DFT results

compound; symmetry; case; method; remark; result
CaCoRuGe2; C2; -; rev-vdW-DF2; doubtful: the average over energy may be far from the value at the Fermi level itself, and can even change the other way; density of states N(E) averaged over approximately EF ± 0.4 eV 0.579 states/eV per atom
AgCu3Pt4Sb8; P-3m1; lattice parameters set to Pt4Cu3AgBi8 values; DFT-r2SCAN; -; density of states N(E) averaged over approximately EF ± 0.4 eV 0.378 states/eV per atom
Ti8Mn3Ag; P4/mmm; -; HSE12s; -; density of states N(E) averaged over approximately EF ± 0.4 eV 0.706 states/eV per atom
Mo3TaSe6Te2; Cm; -; r2SCAN+D3(BJ); -; density of states N(E) averaged over approximately EF ± 0.4 eV 0.367 states/eV per atom
Sc2AsSb; P4/mmm; -; revTPSS; -; density of states N(E) averaged over approximately EF ± 0.4 eV 0.164 states/eV per atom
In5Ni; I4/mcm; -; SCAN; -; density of states N(E) averaged over approximately EF ± 0.4 eV 0.316 states/eV per atom
GdScCu4; Pmna; -; HSE12s; -; "density of states N(E) averaged over approximately EF ± 0.4 eV 0.550 states/eV per atom; DOS spin polarization near EF 4.03 %; maximum site-projected spin moment 7.214 Bohr magnetons"
LiZrPdAl; P4/nmm; -; rMS-RPBEl; -; "density of states N(E) averaged over approximately EF ± 0.4 eV 0.378 states/eV per atom; total energy with respect to the F-43m-ordered phase 180.5 meV per atom"